At the r2SCAN+rVV10 with HSE06 band edges level, a film of W (110) on ZrO₂ (111) (baddeleyite type) shows a Φ_Bn of 1.34 eV. At the r2SCAN+rVV10 with HSE06 band edges level, a P6₃/mmc Co (0001) contact to P6₃/m Sr₃GaN₃ (0001) (remark: this method failed a lab check: a barrier's change between two metals on one substrate) shows a Φ_Bn of -0.502 eV and a Φ_Bp of 1.92 eV. At the r2SCAN+rVV10 with HSE06 band edges level, an I4/mcm Nb₅Si₃ (110) contact to P2₁2₁2₁ ZnO₂H₂ (001), coincidence cell 2 (remark: this method failed a lab check: a barrier's change between two metals on one substrate) shows a Φ_Bn of 0.323 eV and a Φ_Bp of 4.60 eV. According to r2SCAN with HSE06 band edges, the Ta/BAs (110) metal-semiconductor junction (remark: this method failed a lab check: a barrier's change between two contacts on one III–V crystal; this method failed a lab check: a barrier's change between two nitrides or other such compounds on Si or Ge) has a Φ_Bn of 1.02 eV and a Φ_Bp of 0.742 eV. According to r2SCAN with HSE06 band edges, Dy on InAlP2(001) (remark: this method failed a lab check: a barrier's change between two contacts on one III–V crystal; this method failed a lab check: a barrier's change between two nitrides or other such compounds on Si or Ge; 4f levels left out) has a Φ_Bn of 0.561 eV and a Φ_Bp of 1.67 eV. At the r2SCAN+rVV10 with HSE06 band edges level, R-3m PtCoO2(01-12) on Fm-3m HfO2(110) (remark: this method failed a lab check: a barrier's change between two metals on one substrate) shows a Φ_Bn of 2.81 eV and a Φ_Bp of 2.62 eV. At the r2SCAN+rVV10 with HSE06 band edges level, R-3m PdCoO2(01-12) on F-43m AlAs(110) (remark: this method failed a lab check: a barrier's change between two metals on one substrate) shows a Φ_Bn of 1.02 eV and a Φ_Bp of 0.963 eV. According to r2SCAN+rVV10 with HSE06 band edges, a film of Bi (0001) on olivine-type BeAl₂O₄ (100) has a Φ_Bn of 5.17 eV. According to r2SCAN+rVV10 with HSE06 band edges, I41md TaP(001) on F-43m ZnS(100) (remark: this method failed a lab check: a barrier's change between two metals on one substrate) has a Φ_Bn of 2.16 eV and a Φ_Bp of 1.24 eV. At the r2SCAN+rVV10 with HSE06 band edges level, RuAl(110) on YF3(111) (β-YF3 structure) shows a Φ_Bn of 3.88 eV. At the r2SCAN with HSE06 band edges level, Cd on CdTe(110) (remark: this method failed a lab check: a barrier's change between two contacts on one III–V crystal; this method failed a lab check: a barrier's change between two nitrides or other such compounds on Si or Ge) shows a Φ_Bn of 0.192 eV and a Φ_Bp of 1.05 eV. Measurements on Cd on CdTe find a Schottky barrier for holes of 1.18 eV. According to r2SCAN+rVV10 with HSE06 band edges, ML HfSe₂/IrO₂ (110) (remark: this method failed a lab check: a barrier's change between two contacts, against spectra) has a Φ_Bn of 0.867 eV and a Φ_Bp of 0.269 eV. At the r2SCAN+rVV10 with HSE06 band edges level, a Pm3̄m YPd₃ (111) contact to R3̄m RbLuO₂ (0001) (remark: this method failed a lab check: a barrier's change between two metals on one substrate) shows a Φ_Bn of 4.41 eV and a Φ_Bp of 0.757 eV. According to r2SCAN+rVV10 with HSE06 band edges, a P6/mmm YB₂ (101̄1) contact to Pca2₁ ZrO₂ (100) (remark: this method failed a lab check: a barrier's change between two metals on one substrate) has a Φ_Bn of 1.03 eV and a Φ_Bp of 4.47 eV. According to r2SCAN+rVV10 with HSE06 band edges, R-3m Sb(0001) on P21/c Bi2O3(010) (remark: this method failed a lab check: a barrier's change between two metals on one substrate) has a Φ_Bn of 0.620 eV and a Φ_Bp of 2.44 eV. According to r2SCAN+rVV10 with HSE06 band edges, a Pm3̄m Sc₃InN (110) contact to P2₁/c LaTaO₄ (001), coincidence cell 2 (remark: this method failed a lab check: a barrier's change between two metals on one substrate) has a Φ_Bn of 0.589 eV and a Φ_Bp of 4.41 eV. At the r2SCAN with HSE06 band edges level, the Ni₃Si/Si (111) metal-semiconductor junction shows a Φ_Bn of 0.601 eV and a Φ_Bp of 0.518 eV. According to r2SCAN+rVV10 with HSE06 band edges, a Cmcm Hf₃AlN (001) contact to P3̄m1 Cs₂PtC₂ (101̄0) (remark: this method failed a lab check: a barrier's change between two metals on one substrate) has a Φ_Bn of 0.0318 eV and a Φ_Bp of 1.48 eV. According to r2SCAN+rVV10 with HSE06 band edges, a P4₂/nmc Nb₄O₅ (100) contact to F4̄3m ZnSe (110) (remark: this method failed a lab check: a barrier's change between two metals on one substrate) has a Φ_Bn of 0.580 eV and a Φ_Bp of 1.76 eV. According to r2SCAN+rVV10 with HSE06 band edges, a Pm3̄m ZrRu (110) contact to P2₁/c CaTiSiO₅ (100) (remark: this method failed a lab check: a barrier's change between two metals on one substrate) has a Φ_Bn of 0.398 eV and a Φ_Bp of 4.34 eV. At the r2SCAN+rVV10 with HSE06 band edges level, a film of TiAl (101) on rhombohedral trifluoride-type AlF₃ (011̄2) shows a Φ_Bn of 2.36 eV. According to r2SCAN+rVV10 with HSE06 band edges, a Pnma TiSi (001) contact to R3̄m LaCuO₂ (011̄2) (remark: this method failed a lab check: a barrier's change between two metals on one substrate) has a Φ_Bn of 1.29 eV and a Φ_Bp of 2.53 eV. According to r2SCAN+rVV10 with HSE06 band edges, a P6/mmm TaB₂ (101̄2) contact to F4̄3m BP (110) (remark: this method failed a lab check: a barrier's change between two metals on one substrate) has a Φ_Bn of 1.23 eV and a Φ_Bp of 0.722 eV. According to r2SCAN+rVV10 with HSE06 band edges, a Pm3̄m SmRh (100) contact to P3₁21 GeO₂ (101̄1), coincidence cell 2 (remark: this method failed a lab check: a barrier's change between two metals on one substrate; 4f levels left out) has a Φ_Bn of 0.343 eV and a Φ_Bp of 5.09 eV.